Calculated properties

Crystal  Case  Method  Minimum optical phonon frequency ω_min at the Γ point (imaginary modes negative) [cm^-1]
WMoS2Se2  2D slab  PET-OMat-S (machine-learned potential)  112.9